DFT results

Formula	Symmetry	System	Functional	Remark	Result
Ga5InBAs7	R3m, no. 160	-3% uniaxial strain parallel to [0001]	PET-OMAD-S+D3(BJ) (machine-learned potential)	-	E(ε) − E(0) 8.227 meV/atom; σ (uniaxial, tension positive) -4.078 GPa
Pd4VHf5	Cmmm, no. 65	-	DFT-r2SCAN	-	density ρ 12.36 g/cc; ⟨dNN⟩ 2.803 angstrom; unit-cell edge length a 4.845 angstrom; lattice parameter b 15.69 angstrom; c-axis length 4.840 angstrom; average distance d_avg from V to the 8 nearest atoms 3.011 angstrom
ZrTiPd	P4/nmm	-	DFT-r2SCAN	-	cell volume per atom 18 Å3/atom
Zr2TiSi6	C222	-	DFT-HSE06	-	calculated VBM–CBM gap 0.0 eV
SnRhNb half-Heusler	-	+1.5% uniaxial strain parallel to [111]	OFR2	-	calculated VBM–CBM gap 0.8 eV
Ni4PtZr	F-43m, no. 216	P = 2.5 GPa	EAM (force field)	-	lowest optical-branch frequency at the BZ center (negative for an imaginary mode) 99.83 cm^-1
BiBa2KO5	Immm, no. 71	-1% (010) biaxial strain	DFT-HSE06	-	calculated VBM–CBM gap 3.0 eV
NiRuMo2	Pmmm, no. 47	-	r²SCAN+rVV10	-	density of states within about 0.2 eV of the Fermi energy 0.882 states/eV per atom; mean magnitude of the group velocity on the Fermi surface 3.691 10⁵ m/s
MgGaPd2	Fm-3m	-	SevenNet-0 (machine-learned potential)	-	formation energy per atom -0.7 eV/atom
CdRbKFCl3	Imm2, no. 44	-	DFT-HSE06	-	formation energy per atom -2.0 eV/atom
Al3BP3As	Pmm2, no. 25	-1% (001) biaxial strain	GFN1-xTB (tight binding)	-	E(ε) − E(0) 1.424 meV/atom; mean in-plane stress σ∥ (positive = tensile) -1.226 GPa
HgRbCsTe	I-4m2, no. 119	-	PET-OMat-S (machine-learned potential)	-	cell volume per atom 45 Å3/atom
ZnYPO	R-3m, no. 166	-	MACE-MPA-0 (machine-learned potential)	-	formation energy per atom -1.9 eV/atom
Zn2BaGe2	Fmmm, no. 69	-	DFT-r2SCAN	-	density of states within about 0.2 eV of the Fermi energy 0.185 states/eV per atom; direction-averaged ρλ 37.34 10⁻¹⁶ Ω m²
Bi2Sn2CaBa3	Fmmm, no. 69	-	DFT-HSE06	-	cell volume per atom 36 Å3/atom
Ni2CoAu3O6	C2/m, no. 12	-	GAM	not the ground state; doubtful: it includes the strain energy of another functional's geometry	mixing energy relative to AuCoO2 and AuNiO2 in the R-3m structure -3.106 meV/atom